PET-OMat-S (machine-learned potential) predicts that monoclinic Co6Pd in C2/m, monoclinic (under biaxial strain of -3% in the (100) plane) has a volume of 11 Å³/atom.
r2SCAN gives Mn6O5F7 in C2 a largest spin moment on one atom of 4.040 μB.
PW91 gives a sheet of SnO (on the lattice of CdO) an ionization energy of 5.1 eV.
r2SCAN gives CTa2 in P-3m1 (on the lattice of CV2) a lowest optical phonon at the zone centre (negative if imaginary) of 175.5 cm⁻¹.